First-principles data

- BP(110) on a Cu₂SiSe₃(010) substrate: r²SCAN+rVV10 work of separation 1.18 J/m², shortest nearest-neighbour distance across the interface 2.03 Å, dipole potential step across the interface 0.527 eV
- Pd₂Si(10-10) on a GdVO₄(100) substrate: r²SCAN+rVV10 (remark: this method failed a lab check: work of separation) work of separation 0.978 J/m²
- Ga(111) on a cubic CdSe(110) substrate: r²SCAN+rVV10 (remark: this method failed a lab check: work of separation) work of separation 0.909 J/m²
- YB₄(001) on a PdCoO₂(0001) substrate, coincidence cell 3: r²SCAN+rVV10 work of separation 4.93 J/m², shortest nearest-neighbour distance across the interface 2.14 Å, interfacial contact potential -4.68 eV
- BaSe(100) on a SrTe(100) substrate, coincidence cell 2: r²SCAN+rVV10 work of separation 0.319 J/m², shortest nearest-neighbour distance across the interface 3.34 Å, dipole potential step across the interface -0.312 eV
- Pm-3m CsBr(110) on P63/mmc InGaO3(0001), fit 2: r²SCAN+rVV10 work of separation 0.345 J/m², shortest nearest-neighbour distance across the interface 2.45 Å, dipole potential step across the interface -1.55 eV
- TlSbTe₂(10-11) on a GaAs(110) substrate, coincidence cell 3: r²SCAN+rVV10 work of separation 0.526 J/m², shortest nearest-neighbour distance across the interface 2.60 Å, dipole potential step across the interface -0.339 eV
- KCl(110) on a CaSb₂O₆(11-20) substrate: r²SCAN+rVV10 work of separation 0.586 J/m², shortest nearest-neighbour distance across the interface 2.47 Å, dipole potential step across the interface -1.79 eV
- Pnma TiSi(001) on P63/mmc Ru(0001): r²SCAN+rVV10 work of separation 4.34 J/m², shortest nearest-neighbour distance across the interface 2.34 Å, interfacial contact potential -1.20 eV
- CaTi₂O₄(001) on a FeAl₃Si₂(100) substrate: r²SCAN+rVV10 work of separation 2.33 J/m², shortest nearest-neighbour distance across the interface 1.85 Å, interfacial contact potential -1.82 eV
- Na(110) on a VB₂(10-11) substrate, coincidence cell 4: r²SCAN+rVV10 work of separation 1.28 J/m², shortest nearest-neighbour distance across the interface 2.57 Å, interfacial contact potential -1.85 eV
- CoSi₂(110) on a Cu(110) substrate, coincidence cell 4: r²SCAN+rVV10 work of separation 3.06 J/m², shortest nearest-neighbour distance across the interface 2.20 Å, interfacial contact potential 0.477 eV
- MoSi₂(001) on a Ca₃SiO(100) substrate, coincidence cell 2: r²SCAN+rVV10 (remark: this method failed a lab check: work of separation) work of separation 1.49 J/m²
- IrO₂(100) on an Ag₃PS₄(100) substrate: r²SCAN+rVV10 (remark: this method failed a lab check: work of separation) work of separation 1.57 J/m²
- MgAu(111) on a BaTe₃(101) substrate: r²SCAN+rVV10 (remark: this method failed a lab check: work of separation) work of separation 1.27 J/m²
- F-43m CdS(110) on Im-3 IrAs3(110): r²SCAN+rVV10 work of separation 1.13 J/m², shortest nearest-neighbour distance across the interface 2.40 Å, dipole potential step across the interface 0.617 eV
- InGaO₃(0001) on a MgNb₂O₆(100) substrate: r²SCAN+rVV10 work of separation 1.07 J/m², shortest nearest-neighbour distance across the interface 1.91 Å, dipole potential step across the interface 1.87 eV
- SnO(001) on an InGaAs₂(001) [zincblende (100)] substrate: r²SCAN+rVV10 work of separation 0.277 J/m², shortest nearest-neighbour distance across the interface 3.37 Å, dipole potential step across the interface -0.435 eV
- BeTe(110) on a Bi₂O₂Se(103) substrate: r²SCAN+rVV10 work of separation 0.658 J/m², shortest nearest-neighbour distance across the interface 1.53 Å, dipole potential step across the interface 0.912 eV
- CoPt(100) on a tetragonal ZrO₂(100) substrate: r²SCAN+rVV10 (remark: this method failed a lab check: work of separation) work of separation 2.18 J/m²
- Sr₂NI(0001) on a ZrSiO₄(100) substrate: r²SCAN+rVV10 work of separation 0.197 J/m², shortest nearest-neighbour distance across the interface 3.26 Å, dipole potential step across the interface -0.199 eV
- Pm-3m KHgF3(100) on R-3m CuInO2(01-12): r²SCAN+rVV10 work of separation 1.48 J/m², shortest nearest-neighbour distance across the interface 2.09 Å, dipole potential step across the interface 0.0582 eV
- Fm-3m BaO(100) on F-43m ZnTe(110), fit 2: r²SCAN+rVV10 work of separation 0.370 J/m², shortest nearest-neighbour distance across the interface 1.84 Å, dipole potential step across the interface -1.25 eV
- Sm(0001) on a PrCd(110) substrate, coincidence cell 4: r²SCAN+rVV10 work of separation 1.92 J/m², shortest nearest-neighbour distance across the interface 3.07 Å, interfacial contact potential -0.0536 eV